First-principles data

With HSE06, we obtain for V_O near the Al2O3/4H-SiC(0001) interface (0.8 Å into the amorphous Al2O3 from interface 1, the Si face, (0001), of 4H-SiC against Al2O3, at a site bonded to 1 Al + 1 Si) (remark: one site in one model; shallow levels aren't counted; includes a wider rearrangement of the stack; a lower structure may be missing) a lowest-formation-energy charge state with the Fermi level at the valence band edge of 4H-SiC of 2 e and a stable charge q for a Fermi energy at the 4H-SiC conduction-band edge of 0.00 e. Calculations on substitutional La on the Hf site in monoclinic HfO2 (P2_1/c, monoclinic) (charge -1) with r²SCAN yield a 4th shortest La–O interatomic distance of 2.39 Å, a La–O stretching force constant for the 4th nearest O atom of 3.7 eV/Å², a lanthanum–oxygen separation for the 5th to 6th closest neighbouring oxygen atoms of 2.42 Å, a bond-stretching force constant k between La and its 5th through 6th closest O atoms of 3.3 eV/Å², a 7th shortest La–O interatomic distance of 2.43 Å and a La–O stretching force constant for the 7th nearest O atom of 3.3 eV/Å².